{"compound": "tetragonal CsRu2As2", "space_group": "I4/mmm, #139", "method": "DFT (r2SCAN)", "shear modulus [GPa]": 23, "Young's modulus [GPa]": 59}
{"compound": "triclinic KBa7Sr7Gd(O2)16", "space_group": "P1, #1", "method": "DFT (r2SCAN)", "formation energy [eV/atom]": -2.04}
{"compound": "trigonal Cd3Si2Se6", "space_group": "P-31c, #163", "system": "(10-10)-oriented surface", "method": "r2SCAN+rVV10", "surface energy [J/m2]": 0.43}
{"compound": "orthorhombic HfIrSi", "space_group": "Pnma, #62", "method": "DFT (r2SCAN)", "magnetic moment [μB/atom]": 0.00}
{"compound": "hexagonal RbNbTe2", "space_group": "P6_3/mmc, #194", "method": "hybrid DFT (HSE06)", "calculated least direct gap [eV]": 1.03, "calculated band gap with spin-orbit coupling [eV]": 0.88}
{"compound": "rhombohedral Al4C3", "space_group": "R-3m, #166", "system": "(0001)-oriented surface", "method": "DFT (r2SCAN)", "ionization potential [eV]": 4.13}
{"compound": "Ru2Si3", "space_group": "Pca21", "method": "DFT (r2SCAN)", "formation energy [eV/atom]": -0.60}
{"compound": "rock-salt MgS", "space_group": "Fm-3m", "method": "hybrid DFT (HSE06)", "calculated band gap [eV]": 3.80}